DFT results

We ran BEEF-vdW on NbSe$_4$W in Pmma and found that its volume is 23 Å³/atom.
When Au$_2$CoNiSn$_8$ in I4/mmm is calculated with BLYP, the volume is 25 Å³/atom.
When La4Ag3Sn in I4/mmm is calculated with DFT-r2SCAN, the volume is 29 Å³/atom.
We ran MACE-MPA-0+D3(BJ) (machine-learned potential) on ordered In$_{0.2}$Al$_{0.8}$Sb in Imm2 and found that its volume is 30 Å³/atom.
We ran vdW-DF-C09 on PtCu3Zn in C2/m and found that its volume is 13 Å³/atom.
We ran PET-OMat-S (machine-learned potential) on Ru2Ta2C3 in P-1 and found that its volume is 12 Å³/atom.
When HfSTe$_5$Zr$_2$ in Cm is calculated with r2SCAN+D3(BJ), the volume is 30 Å³/atom.
We ran SevenNet-0 (machine-learned potential) on Ti12Zn2AlGa in Fm-3 and found that its volume is 16 Å³/atom.